Relaxed structures from a DFT study of interstitial Cu in InAl3As4 (P-43m)

They can include metastable forms and reference structures, such as a clean host or a free molecule. Learned potentials proposed many of the starting structures, and made any amorphous part.

A periodic cell (Al36As48CuIn12, charge -1), relaxed in r2SCAN:
97
Lattice="5.7807 11.5614 5.7807 5.7807 5.7807 -11.5614 -5.7807 11.5614 -5.7807" pbc="T T T"
As 1.495 15.842 -13.091
Al 2.895 8.681 -11.55
Al 2.826 14.442 -11.57
In 0.01 17.345 -11.568
Al 2.968 20.148 -11.588
As -1.494 15.83 -10.069
As 1.496 18.87 -10.064
As 4.258 21.631 -10.074
As 4.283 10.058 -10.047
As 1.49 13.046 -10.042
As 4.096 15.823 -10.036
Al 5.804 8.668 -8.668
Al 2.884 11.547 -8.659
Al 0.001 14.45 -8.664
Al 5.678 14.478 -8.704
Al 2.816 17.352 -8.665
Al 5.769 20.3 -8.665
Al 2.878 23.113 -8.685
Al 5.78 26.014 -8.678
As 4.273 7.289 -7.302
As 1.496 10.05 -7.278
As 7.328 10.01 -7.271
As 4.267 13.044 -7.271
As -1.518 13.07 -7.289
As 1.479 15.843 -7.263
As 4.255 18.866 -7.317
As 1.491 21.624 -7.293
As 7.286 21.641 -7.26
As 4.264 24.625 -7.301
As 7.276 15.845 -7.23
In 0.017 5.784 -5.802
Al 2.899 8.669 -5.781
In 5.826 11.54 -5.803
In -5.757 11.586 -5.76
In -0.002 11.563 -5.772
Al -2.885 14.449 -5.758
Al 2.879 14.452 -5.788
Al 8.673 14.453 -5.762
In 5.753 17.383 -5.777
Al 2.876 20.232 -5.789
In 5.761 23.127 -5.768
Al 2.895 26.013 -5.788
In -0.019 17.323 -5.739
As 1.522 7.265 -4.293
As -1.526 10.061 -4.288
As 4.301 10.062 -4.305
As 1.501 13.09 -4.288
As 7.285 13.066 -4.273
As 4.27 15.843 -4.292
As 10.072 15.844 -4.282
As 1.51 18.847 -4.277
As 7.289 18.857 -4.268
As 4.261 21.608 -4.279
As -4.231 13.056 -4.233
As -1.486 15.791 -4.237
Al -0.006 8.662 -2.956
Al 2.899 11.571 -2.969
Al 0.013 2.901 -2.887
Al -2.887 5.78 -2.889
Al 2.905 5.766 -2.899
Al 5.776 8.671 -2.905
Al 5.773 14.45 -2.907
Al -2.884 17.295 -2.888
Al 2.879 17.333 -2.903
Al 8.676 17.333 -2.898
Al 0.02 20.235 -2.889
Al 5.774 20.233 -2.887
Al 2.886 23.114 -2.887
Al -2.809 11.586 -2.812
Al -0.025 14.367 -2.815
As 1.531 10.043 -1.686
As 1.518 4.277 -1.499
As -1.517 7.313 -1.52
As 4.293 7.264 -1.517
As 4.245 13.086 -1.528
As 7.286 15.826 -1.522
As 1.491 15.85 -1.525
As 4.263 18.845 -1.517
As -1.524 18.861 -1.525
As 1.503 21.624 -1.491
As -1.334 12.895 -1.336
Al 2.859 8.696 -0.103
In -0.025 5.78 -0.027
In 5.785 11.602 -0.029
Al 2.897 14.519 -0.013
In -0.008 17.35 -0.01
Al 2.885 20.232 -0.001
In 0.355 11.209 0.352
As 1.513 7.221 1.509
As 4.333 10.064 1.494
As 7.294 13.075 1.508
As 1.527 13.245 1.526
As 4.304 15.86 1.503
As 1.504 18.845 1.504
Cu 1.874 9.674 1.874
Al 2.861 11.656 2.859
As 4.293 13.09 4.291

A periodic cell (Al36As48CuIn12, atomic moments summing to 0.4 μB), relaxed in r2SCAN with forces of up to 0.13 eV/Å left:
97
Lattice="5.7807 11.5614 5.7807 5.7807 5.7807 -11.5614 -5.7807 11.5614 -5.7807" pbc="T T T"
As 1.441 18.845 -15.819
Al 2.861 17.246 -14.423
As 4.248 13.071 -13.055
As 4.253 24.647 -13.054
As 1.449 15.825 -13.016
As 4.258 18.848 -13.008
In -0.017 11.571 -11.552
Al 2.878 8.676 -11.537
In 5.744 11.58 -11.524
Al 2.876 14.442 -11.543
In -0.044 17.378 -11.542
Al 2.863 20.239 -11.521
In 5.749 23.141 -11.537
As 4.27 15.833 -10.056
As 4.247 10.069 -10.03
As 1.504 13.06 -10.046
As 7.275 13.079 -10.038
As -1.521 15.842 -10.049
As 1.488 18.845 -10.029
As 7.282 18.853 -10.039
As 4.261 21.622 -10.037
As 7.265 24.627 -10.03
Al 2.877 5.785 -8.656
Al -0.003 14.45 -8.695
Al 5.77 14.455 -8.657
Al 2.884 17.33 -8.668
Al 8.661 17.335 -8.656
Al 5.766 20.23 -8.658
Al 2.871 23.113 -8.651
Al 8.653 23.114 -8.654
Al 5.754 26.005 -8.653
Al 0.004 8.7 -8.634
Al 5.741 8.683 -8.645
Al 2.85 11.549 -8.631
Al 8.649 11.575 -8.646
As -1.535 13.081 -7.356
As 4.23 7.313 -7.27
As 7.275 10.051 -7.273
As 4.266 13.066 -7.292
As 1.506 15.817 -7.287
As 7.27 15.845 -7.267
As 4.255 18.846 -7.286
As 10.035 18.859 -7.278
As 1.485 21.611 -7.267
As 7.268 21.613 -7.269
As 4.244 24.632 -7.275
As 1.427 10.125 -7.21
Al -2.921 14.462 -5.853
Al 2.871 2.892 -5.765
In -0.009 5.793 -5.772
Al 2.846 8.703 -5.773
In 5.769 11.57 -5.771
Al 2.918 14.452 -5.777
Al 8.652 14.457 -5.758
In 0.02 17.352 -5.805
In 5.778 17.369 -5.763
Al 2.882 20.225 -5.772
In -0.122 11.678 -5.661
As 1.506 7.286 -4.265
As -1.526 9.986 -4.258
As 4.275 10.05 -4.275
As 1.574 13.079 -4.252
As 7.276 13.066 -4.255
As 4.279 15.847 -4.27
As 10.044 15.842 -4.261
As -1.512 15.885 -4.269
As 1.501 18.842 -4.263
As 4.274 21.605 -4.278
As 7.278 18.866 -4.246
Cu -1.871 13.417 -3.906
Al 2.876 5.775 -2.886
Al -0.005 8.638 -2.876
Al 5.763 8.666 -2.877
Al 2.914 11.546 -2.878
Al 0.079 14.462 -2.863
Al 5.772 14.454 -2.878
Al 2.895 17.341 -2.883
Al -0.012 20.226 -2.885
Al 2.879 23.103 -2.913
As 1.454 4.307 -1.501
As 4.254 7.284 -1.5
As 1.505 10.043 -1.507
As 4.261 13.078 -1.493
As 7.273 15.841 -1.493
As 1.51 15.87 -1.462
As 4.267 18.852 -1.509
As 1.505 21.603 -1.503
Al 2.883 8.665 0.015
In 0.024 11.536 0.019
In 5.767 11.568 0.01
Al 2.889 14.454 0.021
Al 2.874 20.197 0.007
As 4.266 10.057 1.513
As 7.269 13.07 1.521
As 4.267 15.847 1.515
Al 5.761 14.453 2.896
In 5.758 11.534 5.757

A periodic cell (Al36As48CuIn12, charge +1), relaxed in r2SCAN with forces of up to 0.13 eV/Å left:
97
Lattice="5.7807 11.5614 5.7807 5.7807 5.7807 -11.5614 -5.7807 11.5614 -5.7807" pbc="T T T"
Al 0.008 14.463 -14.457
Al 2.891 17.331 -14.445
As 1.502 15.837 -13.06
As 4.264 24.628 -13.071
Al 2.889 8.68 -11.555
In 0.062 11.649 -11.646
Al 2.899 14.46 -11.56
In 0 17.354 -11.565
Al 2.889 20.233 -11.564
In 5.773 23.13 -11.559
In 5.706 5.862 -11.51
As 4.284 10.057 -10.063
As -1.503 15.842 -10.065
As 4.284 15.843 -10.061
As 1.511 18.85 -10.056
As 4.276 21.615 -10.06
As 1.522 13.073 -10.046
As 7.285 24.624 -10.048
Al 2.892 5.778 -8.665
Al 0.045 8.682 -8.671
Al 5.784 8.678 -8.666
Al -2.883 11.588 -8.668
Al 2.901 11.551 -8.672
Al 8.662 11.559 -8.673
Al -0.004 14.45 -8.684
Al 5.78 14.452 -8.674
Al 2.893 17.34 -8.681
Al 0.007 20.237 -8.684
Al 5.778 20.228 -8.68
Al 2.886 23.11 -8.681
As 4.273 7.292 -7.296
As 1.515 10.067 -7.273
As 7.284 10.061 -7.282
As -1.505 13.079 -7.287
As 4.267 13.075 -7.296
As 1.515 15.824 -7.301
As 7.285 15.833 -7.288
As 4.273 18.848 -7.294
As 1.498 21.622 -7.283
As 7.288 21.61 -7.298
As 4.251 24.651 -7.316
In -0.095 17.272 -5.881
Al 2.89 2.894 -5.776
In 0.035 5.752 -5.752
Al 2.901 8.671 -5.781
In 0.003 11.574 -5.779
In 5.777 11.573 -5.787
Al -2.902 14.45 -5.786
Al 2.892 14.446 -5.777
Al 8.664 14.448 -5.783
In 5.788 17.349 -5.79
Al 2.888 20.227 -5.807
Al -2.891 8.68 -5.74
As 1.506 7.3 -4.277
As -1.493 10.067 -4.272
As 4.28 10.061 -4.283
As -4.264 13.072 -4.264
As 1.512 13.068 -4.27
As 7.287 13.068 -4.273
As -1.517 15.825 -4.27
As 4.287 15.839 -4.289
As 10.049 15.832 -4.278
As 1.447 18.777 -4.331
As 7.297 18.845 -4.277
As 4.337 21.664 -4.317
Cu 2.794 20.29 -3.02
Al 0.006 2.895 -2.893
Al -2.882 5.777 -2.893
Al 2.879 5.772 -2.903
Al -0.001 8.672 -2.884
Al 2.892 11.552 -2.891
Al 0.005 14.447 -2.891
Al 5.778 14.447 -2.895
Al 2.88 17.303 -2.9
Al -0.03 20.225 -2.897
As 1.5 4.28 -1.506
As -1.514 7.292 -1.512
As 4.246 7.314 -1.537
As 1.5 10.06 -1.505
As -1.515 13.076 -1.518
As 4.266 13.073 -1.516
As 1.494 15.836 -1.496
As 7.285 15.831 -1.511
As 4.277 18.85 -1.506
As 1.469 21.655 -1.458
In -0.003 5.792 -0.005
Al 2.878 8.675 0.004
In -0.005 11.573 -0.009
In 5.776 11.575 -0.007
Al 2.888 14.447 -0.003
As 1.506 7.288 1.507
As 4.278 10.062 1.493
As 1.507 13.067 1.504
As 7.287 13.07 1.505
As 4.274 15.834 1.497
Al 2.881 11.549 2.883
As 4.25 13.088 4.248

A periodic cell (Al18As24CuIn6, charge +1), relaxed in r2SCAN with forces of up to 0.20 eV/Å left:
49
Lattice="-5.7807 -5.7807 5.7807 -5.7807 5.7807 5.7807 -5.7807 0 -11.5614" pbc="T T T"
Al -8.66 -0.029 -8.663
As -10.03 -1.558 -7.284
As -7.276 1.463 -7.263
As -10.068 4.235 -7.262
In -5.77 -0.039 -5.761
Al -8.655 2.862 -5.796
In -11.565 5.745 -5.761
Al -8.671 -2.922 -5.745
As -10.05 -4.32 -4.266
As -7.272 -1.545 -4.261
As -13.068 4.244 -4.264
As -10.057 1.467 -4.248
Cu -11.477 -0.228 -2.974
Al -11.551 -2.946 -2.873
Al -8.618 -0.034 -2.863
Al -2.885 -0.043 -2.871
Al -11.563 2.891 -2.869
Al -5.779 2.852 -2.867
As -7.28 -4.313 -1.486
As -10.026 -1.553 -1.46
As -4.265 -1.542 -1.484
As -13.052 1.448 -1.497
As -7.273 1.473 -1.472
As -10.05 4.239 -1.479
In -5.766 -0.042 0.015
Al -8.668 2.854 0.02
Al -8.625 -2.97 0.069
In -11.56 -0.046 0.089
As -10.06 -4.318 1.534
As -13.09 -1.559 1.538
As -7.272 -1.527 1.529
As -10.05 1.481 1.534
As -4.273 1.471 1.524
As -7.289 4.239 1.52
Al -5.776 -2.93 2.903
Al -14.457 -0.032 2.921
Al -8.669 -0.034 2.907
Al -11.555 2.86 2.921
Al -5.784 2.86 2.898
As -7.274 -4.319 4.286
As -10.058 -1.532 4.287
As -7.29 1.481 4.285
Al -8.703 -2.968 5.749
In -5.781 -0.048 5.716
In -11.566 -0.046 5.798
Al -8.67 2.856 5.8
As -7.322 -1.55 7.289
As -10.065 1.472 7.288
Al -8.718 -0.032 8.684

A periodic cell (Al18As24CuIn6, charge -1), relaxed in r2SCAN with forces of up to 0.15 eV/Å left:
49
Lattice="-5.7807 -5.7807 5.7807 -5.7807 5.7807 5.7807 -5.7807 0 -11.5614" pbc="T T T"
As -7.308 -1.515 -9.996
Al -8.707 -0.026 -8.612
As -7.311 1.495 -7.256
As -10.061 4.262 -7.249
Al -8.722 -2.88 -5.757
In -11.55 -0.03 -5.781
In -5.833 -0.041 -5.765
Al -8.681 2.882 -5.741
In -11.547 5.741 -5.701
As -10.069 -4.276 -4.22
As -13.044 -1.483 -4.206
As -7.337 -1.52 -4.242
As -10.078 1.489 -4.248
As -4.383 1.476 -4.248
Al -2.889 0.073 -2.859
Al -11.585 2.874 -2.853
Al -5.855 2.859 -2.899
Al -11.554 -2.879 -2.823
Al -5.815 -2.892 -2.846
Al -14.451 -0.001 -2.841
Al -8.712 -0.023 -2.848
As -7.261 -4.323 -1.462
As -4.266 -1.513 -1.497
As -7.323 1.502 -1.48
As -10.073 4.258 -1.474
As -10.011 -1.562 -1.418
As -13.08 1.502 -1.448
In -11.547 -0.022 0.012
In -5.747 0.052 -0.016
Al -8.677 2.876 0.05
Al -8.588 -2.969 0.176
Cu -7.113 -4.659 1.305
As -13.094 -1.481 1.524
As -7.271 -1.377 1.515
As -10.102 1.526 1.546
As -7.252 4.286 1.487
As -4.285 1.505 1.561
Al -5.954 -3.003 2.816
Al -14.469 -0.002 2.933
Al -8.643 0.087 2.889
Al -5.81 2.884 2.918
As -9.903 -1.67 4.16
As -4.347 -1.578 4.245
As -7.3 1.53 4.345
As -7.293 -4.31 4.424
In -11.323 -0.167 5.586
Al -8.696 2.892 5.834
Al -8.628 -2.923 5.895
As -10.061 1.456 7.295

A periodic cell (Al18As24CuIn6, charge -1), relaxed in r2SCAN:
49
Lattice="-5.7807 -5.7807 5.7807 -5.7807 5.7807 5.7807 -5.7807 0 -11.5614" pbc="T T T"
As -10.041 -1.501 -7.281
As -7.296 1.501 -7.304
As -10.05 4.264 -7.281
Al -8.651 -2.918 -5.759
In -5.771 0.038 -5.799
Al -8.664 2.85 -5.768
As -10.113 -4.285 -4.284
As -7.274 -1.449 -4.284
As -10.084 1.506 -4.272
Al -11.592 -2.9 -2.911
Al -8.66 0.044 -2.904
Al -2.88 0.005 -2.879
Al -5.799 2.849 -2.901
Al -11.572 2.883 -2.891
As -10.006 -1.565 -1.555
As -4.279 -1.497 -1.509
As -13.06 1.485 -1.54
As -7.297 1.51 -1.476
As -10.06 4.259 -1.503
As -7.286 -4.287 -1.442
In -11.491 -0.053 -0.072
Al -8.657 -2.903 0.03
In -5.777 0.001 0.003
Al -8.675 2.888 0.016
As -10.045 -4.282 1.509
As -13.053 -1.544 1.488
As -7.272 -1.492 1.519
As -1.521 -1.505 1.505
Cu -13.018 1.443 1.476
As -10.031 1.489 1.507
As -4.28 1.518 1.498
As -7.288 4.278 1.522
Al -5.771 -2.867 2.896
Al -14.458 0.014 2.893
Al -8.654 -0.003 2.904
Al -2.904 0.003 2.874
Al -11.583 2.873 2.886
Al -5.784 2.899 2.898
As -7.281 -4.264 4.271
As -10.062 -1.515 4.263
As -7.29 1.516 4.288
Al -8.675 -2.88 5.771
In -11.547 -0.022 5.8
In -5.784 -0.004 5.769
Al -8.683 2.911 5.784
In -5.803 5.76 5.765
As -7.301 -1.493 7.271
As -10.062 1.515 7.287
Al -8.686 -0.005 8.654

A periodic cell (Al18As24CuIn6, atomic moments summing to 0.4 μB), relaxed in r2SCAN with forces of up to 0.14 eV/Å left:
49
Lattice="-5.7807 -5.7807 5.7807 -5.7807 5.7807 5.7807 -5.7807 0 -11.5614" pbc="T T T"
As -7.288 -1.51 -10.046
As -7.288 1.502 -7.294
As -10.05 4.256 -7.289
Al -8.701 -2.867 -5.809
In -5.771 0.021 -5.788
Al -8.666 2.874 -5.775
As -10.067 -4.291 -4.29
As -7.274 -1.502 -4.283
As -10.07 1.503 -4.278
Al -11.578 -2.907 -2.911
Al -8.658 0.025 -2.907
Al -2.87 0.014 -2.886
Al -11.574 2.87 -2.889
Al -5.79 2.876 -2.895
Al -5.751 -2.862 -2.849
As -10.001 -1.564 -1.565
As -7.281 -4.292 -1.496
As -4.253 -1.473 -1.486
As -13.074 1.489 -1.501
As -7.292 1.508 -1.496
As -10.075 4.234 -1.483
In -11.483 -0.065 -0.08
Al -8.658 -2.907 0.013
In -5.782 0.012 0.009
Al -8.673 2.873 0.019
As -10.049 -4.278 1.51
As -13.061 -1.5 1.497
As -7.286 -1.5 1.503
Cu -13.037 1.47 1.492
As -10.068 1.492 1.517
As -4.275 1.52 1.502
As -7.292 4.275 1.51
Al -5.782 -2.877 2.884
Al -14.495 -0.032 2.926
Al -8.67 -0.011 2.901
Al -2.892 0.011 2.872
Al -5.786 2.893 2.89
As -7.273 -4.263 4.278
As -10.056 -1.523 4.267
As -4.288 -1.475 4.255
As -7.3 1.517 4.271
Al -8.668 -2.885 5.78
In -11.546 -0.023 5.786
In -5.8 0.008 5.773
Al -8.67 2.899 5.79
In -5.788 5.752 5.761
As -7.291 -1.499 7.285
As -10.061 1.511 7.286
Al -8.688 -0.009 8.667

A periodic cell (Al18As24CuIn6, charge +1), relaxed in HSE06:
49
Lattice="-5.7807 -5.7807 5.7807 -5.7807 5.7807 5.7807 -5.7807 0 -11.5614" pbc="T T T"
Al -8.65 -0.029 -8.679
As -10.034 -1.528 -7.292
As -7.269 1.478 -7.293
As -10.011 4.234 -7.307
In -5.689 0.027 -5.851
Al -8.649 -2.915 -5.805
In -11.537 -0.03 -5.798
Al -8.651 2.854 -5.781
As -10.08 -4.357 -4.334
As -13.036 -1.523 -4.293
As -7.212 -1.493 -4.323
As -10.038 1.464 -4.292
As -13.048 4.236 -4.27
Al -11.556 -2.917 -2.907
Cu -8.638 -2.944 -2.906
Al -14.418 -0.026 -2.9
Al -8.644 -0.011 -2.897
Al -2.862 -0.028 -2.893
Al -11.529 2.855 -2.906
Al -5.758 2.856 -2.888
As -10.068 -1.499 -1.471
As -4.246 -1.525 -1.503
As -13.037 1.479 -1.516
As -7.249 1.465 -1.502
As -10.022 4.229 -1.514
Al -8.634 -2.915 0.017
In -5.744 -0.027 -0.004
Al -8.633 2.854 -0.008
In -11.588 0.028 0.057
As -10.027 -4.304 1.508
As -13.042 -1.547 1.503
As -7.245 -1.523 1.496
As -10.015 1.479 1.504
As -4.249 1.471 1.497
As -7.269 4.237 1.51
Al -5.751 -2.916 2.882
Al -14.424 -0.044 2.885
Al -8.63 -0.028 2.886
Al -5.752 2.848 2.883
Al -11.51 2.863 2.895
As -7.261 -4.293 4.264
As -10.012 -1.549 4.255
As -12.987 1.427 4.322
As -7.254 1.474 4.273
In -5.821 5.67 5.697
Al -8.642 -2.926 5.785
In -11.462 -0.111 5.839
Al -8.644 2.857 5.768
As -10.024 1.483 7.282

A periodic cell (Al18As24CuIn6, net moment 1 μB), relaxed in HSE06:
49
Lattice="-5.7807 -5.7807 5.7807 -5.7807 5.7807 5.7807 -5.7807 0 -11.5614" pbc="T T T"
As -7.278 -1.497 -10.059
As -7.289 1.495 -7.3
Al -8.71 -2.862 -5.868
In -5.769 0.024 -5.794
Al -8.666 2.847 -5.775
As -10.106 -4.28 -4.28
As -7.292 -1.459 -4.271
As -10.068 1.492 -4.274
Al -11.563 -2.867 -2.86
Al -8.71 0.007 -2.852
Al -2.857 0.015 -2.892
Al -5.788 2.843 -2.898
Al -11.574 2.869 -2.91
As -13.099 1.507 -1.557
As -7.291 -4.282 -1.455
As -15.807 -1.524 -1.51
As -4.24 -1.454 -1.472
As -7.289 1.493 -1.491
As -10.094 4.215 -1.465
As -10.122 -1.451 -1.446
Al -8.712 -2.867 -0.005
In -5.789 0.007 0.022
Al -8.648 2.873 0.019
In -11.66 0.099 0.097
As -10.041 -4.288 1.508
As -13.088 -1.56 1.525
As -7.293 -1.516 1.498
As -10.01 1.513 1.54
As -4.276 1.524 1.497
As -7.274 4.284 1.503
Cu -13.411 1.846 1.856
Al -5.784 -2.882 2.871
Al -14.5 -0.087 2.932
Al -8.64 -0.01 2.9
Al -2.89 0.015 2.861
Al -11.477 2.924 2.934
Al -5.774 2.902 2.891
As -10.049 -1.53 4.241
As -4.308 -1.459 4.238
As -7.271 -4.258 4.274
As -7.282 1.52 4.276
In -5.781 5.748 5.738
Al -8.67 -2.884 5.773
In -11.52 -0.036 5.77
In -5.801 0.005 5.785
Al -8.658 2.903 5.784
As -7.287 -1.517 7.281
As -10.059 1.515 7.269
Al -8.683 -0.012 8.634

A periodic cell (Al18As24CuIn6, charge -1), relaxed in HSE06 with forces of up to 0.13 eV/Å left:
49
Lattice="-5.7807 -5.7807 5.7807 -5.7807 5.7807 5.7807 -5.7807 0 -11.5614" pbc="T T T"
Al -8.615 0.082 -8.601
As -10.06 4.277 -7.274
As -7.134 1.366 -7.112
Al -8.783 -2.876 -5.824
Al -8.629 2.849 -5.836
In -5.459 -0.339 -5.448
As -10.138 -4.238 -4.294
As -13.081 -1.482 -4.258
As -7.487 -1.503 -4.294
As -10.094 1.549 -4.322
Al -11.632 2.901 -2.966
Al -5.933 -2.837 -2.919
Al -8.753 0.048 -2.916
Al -2.953 0.126 -2.925
Al -11.651 -2.931 -2.834
As -10.078 4.264 -1.685
As -10.109 -1.471 -1.551
As -7.293 1.521 -1.551
As -7.367 -4.258 -1.498
As -4.318 -1.483 -1.46
As -13.111 1.543 -1.515
Al -8.716 2.935 -0.115
Al -8.706 -2.775 -0.023
In -11.627 -0.017 -0.036
In -0.033 -0.002 -0.007
In -5.802 0.068 0.013
As -10.077 -4.08 1.504
As -13.132 -1.472 1.492
As -7.28 -1.469 1.495
As -1.575 -1.47 1.493
As -10.103 1.463 1.487
As -4.26 1.515 1.534
As -7.262 4.297 1.509
Cu -9.718 3.906 1.873
Al -14.509 0.049 2.828
Al -5.806 -2.869 2.886
Al -11.599 -2.781 2.891
Al -8.707 -0.011 2.88
Al -5.777 2.895 2.901
As -4.311 -1.456 4.227
As -7.301 -4.239 4.292
As -10.075 -1.475 4.319
As -7.325 1.516 4.263
Al -8.683 -2.866 5.812
In -5.807 0.011 5.77
In -11.596 0.056 5.763
Al -8.704 2.893 5.787
As -10.087 1.517 7.298
Al -8.7 0.016 8.679

A periodic cell (Al18As24CuIn6, charge +1), relaxed in DD-RSH-CAM:
49
Lattice="-5.7807 -5.7807 5.7807 -5.7807 5.7807 5.7807 -5.7807 0 -11.5614" pbc="T T T"
Al -8.651 -0.029 -8.683
As -10.034 -1.528 -7.299
As -7.274 1.477 -7.296
As -10.015 4.231 -7.308
In -5.692 0.025 -5.852
Al -8.651 -2.914 -5.818
In -11.538 -0.03 -5.796
Al -8.651 2.857 -5.785
As -10.08 -4.356 -4.332
As -13.043 -1.525 -4.292
As -7.211 -1.491 -4.326
As -10.035 1.472 -4.29
As -13.05 4.235 -4.271
Al -11.568 -2.915 -2.905
Cu -8.638 -2.941 -2.905
Al -14.421 -0.03 -2.897
Al -8.642 0 -2.896
Al -2.863 -0.029 -2.897
Al -11.53 2.857 -2.907
Al -5.755 2.856 -2.887
As -10.07 -1.495 -1.469
As -4.236 -1.528 -1.503
As -13.039 1.479 -1.522
As -7.25 1.473 -1.5
As -10.022 4.226 -1.516
Al -8.632 -2.912 0.027
In -5.742 -0.03 -0.003
Al -8.634 2.858 -0.005
In -11.589 0.025 0.053
As -10.027 -4.301 1.508
As -13.04 -1.552 1.502
As -7.246 -1.524 1.504
As -10.011 1.476 1.504
As -4.245 1.474 1.496
As -7.265 4.235 1.513
Al -5.752 -2.919 2.884
Al -14.422 -0.057 2.883
Al -8.632 -0.029 2.891
Al -5.751 2.844 2.883
Al -11.498 2.866 2.893
As -7.265 -4.297 4.26
As -10.012 -1.55 4.257
As -12.987 1.427 4.321
As -7.257 1.475 4.273
In -5.819 5.675 5.702
Al -8.64 -2.927 5.78
In -11.461 -0.105 5.84
Al -8.643 2.853 5.772
As -10.02 1.484 7.29

A periodic cell (Al18As24CuIn6, net moment 1 μB), relaxed in DD-RSH-CAM with forces of up to 0.10 eV/Å left:
49
Lattice="-5.7807 -5.7807 5.7807 -5.7807 5.7807 5.7807 -5.7807 0 -11.5614" pbc="T T T"
As -7.278 -1.5 -10.051
As -7.291 1.502 -7.294
As -10.035 4.255 -7.29
Al -8.732 -2.843 -5.877
In -5.771 0.031 -5.794
Al -8.668 2.858 -5.771
As -10.099 -4.285 -4.283
As -7.288 -1.468 -4.275
As -10.069 1.495 -4.273
Al -11.57 -2.877 -2.875
Al -8.7 0.012 -2.863
Al -2.857 0.023 -2.894
Al -11.578 2.862 -2.899
Al -5.792 2.855 -2.895
Al -5.686 -2.838 -2.827
As -7.284 -4.288 -1.462
As -10.095 -1.485 -1.477
As -4.229 -1.439 -1.461
As -13.099 1.504 -1.531
As -7.292 1.498 -1.493
As -10.102 4.202 -1.452
Al -8.701 -2.879 -0.003
In -5.789 0.015 0.026
In -11.611 0.054 0.049
Al -8.654 2.867 0.027
As -10.05 -4.282 1.508
As -13.083 -1.537 1.522
As -7.296 -1.508 1.495
As -10.033 1.509 1.541
As -4.273 1.53 1.496
As -7.278 4.282 1.509
Cu -13.389 1.823 1.833
Al -5.787 -2.878 2.865
Al -8.65 -0.01 2.902
Al -2.887 0.024 2.857
Al -5.778 2.898 2.892
Al -14.518 -0.095 2.952
As -10.047 -1.529 4.249
As -4.317 -1.444 4.223
As -7.264 -4.259 4.273
As -7.293 1.522 4.275
In -5.786 5.742 5.738
Al -8.664 -2.883 5.771
In -11.518 -0.042 5.779
In -5.807 0.013 5.782
Al -8.659 2.905 5.792
As -7.291 -1.506 7.281
As -10.058 1.512 7.275
Al -8.686 -0.012 8.648

A periodic cell (Al18As24CuIn6, charge -1), relaxed in DD-RSH-CAM with forces of up to 0.11 eV/Å left:
49
Lattice="-5.7807 -5.7807 5.7807 -5.7807 5.7807 5.7807 -5.7807 0 -11.5614" pbc="T T T"
Al -8.614 0.083 -8.602
As -10.06 4.275 -7.278
As -7.134 1.367 -7.113
Al -8.783 -2.878 -5.825
Al -8.631 2.849 -5.837
In -5.476 -0.322 -5.46
As -10.134 -4.238 -4.29
As -13.081 -1.481 -4.255
As -7.482 -1.508 -4.292
As -10.092 1.55 -4.319
Al -11.633 2.9 -2.965
Al -5.936 -2.845 -2.909
Al -8.75 0.045 -2.917
Al -2.945 0.129 -2.917
Al -11.65 -2.931 -2.836
As -10.078 4.258 -1.676
As -10.107 -1.475 -1.554
As -7.284 1.513 -1.558
As -7.373 -4.263 -1.491
As -4.324 -1.475 -1.463
As -13.11 1.543 -1.513
Al -8.703 2.924 -0.119
Al -8.706 -2.773 -0.021
In -11.63 -0.026 -0.039
In -0.029 -0.002 -0.006
In -5.803 0.068 0.022
As -10.074 -4.084 1.507
As -13.136 -1.475 1.494
As -7.283 -1.47 1.5
As -1.576 -1.471 1.492
As -10.112 1.466 1.475
As -4.259 1.519 1.537
As -7.265 4.305 1.502
Cu -9.722 3.909 1.868
Al -14.51 0.044 2.833
Al -5.803 -2.868 2.887
Al -11.597 -2.778 2.89
Al -8.713 -0.005 2.875
Al -5.783 2.896 2.899
As -4.308 -1.455 4.227
As -7.296 -4.234 4.297
As -10.07 -1.476 4.316
As -7.327 1.516 4.262
Al -8.682 -2.865 5.814
In -5.807 0.013 5.771
In -11.589 0.057 5.76
Al -8.707 2.895 5.783
As -10.085 1.52 7.298
Al -8.701 0.019 8.68

A periodic cell (Al18As24CuIn6, atomic moments summing to 0.4 μB), relaxed in r2SCAN with forces of up to 0.13 eV/Å left:
49
Lattice="-5.7807 -5.7807 5.7807 -5.7807 5.7807 5.7807 -5.7807 0 -11.5614" pbc="T T T"
Al -8.63 0.019 -8.641
As -10.031 4.255 -7.287
As -7.214 1.455 -7.223
Al -8.709 -2.893 -5.8
In -11.555 -0.022 -5.774
Al -8.641 2.866 -5.792
In -11.546 5.757 -5.785
In -5.662 -0.122 -5.676
As -10.076 -4.272 -4.288
As -13.064 -1.509 -4.253
As -7.354 -1.523 -4.278
As -10.064 1.513 -4.297
Al -11.571 -2.911 -2.87
Al -5.875 -2.907 -2.875
Al -14.451 0 -2.885
Al -8.699 0.006 -2.915
Al -2.87 0.087 -2.872
Al -11.579 2.883 -2.925
As -10.043 4.25 -1.581
As -7.331 -4.298 -1.486
As -10.059 -1.493 -1.521
As -4.282 -1.505 -1.465
As -13.081 1.523 -1.513
As -7.254 1.475 -1.546
Al -8.643 2.871 -0.095
Al -8.677 -2.844 -0.003
In -11.593 -0.016 -0.037
In -5.774 0.03 0.025
As -10.042 -4.203 1.515
As -13.074 -1.494 1.501
As -7.266 -1.501 1.501
As -1.514 -1.498 1.499
As -10.062 1.456 1.492
As -4.239 1.509 1.528
As -7.239 4.279 1.503
Cu -9.701 3.915 1.857
Al -5.764 -2.881 2.885
Al -11.557 -2.846 2.887
Al -14.472 0.004 2.856
Al -8.661 -0.021 2.894
Al -5.761 2.872 2.907
As -7.248 -4.249 4.304
As -10.045 -1.505 4.295
As -4.272 -1.493 4.256
As -7.29 1.499 4.276
Al -8.658 -2.882 5.802
In -11.541 0.023 5.766
Al -8.66 2.876 5.793
As -10.051 1.504 7.295
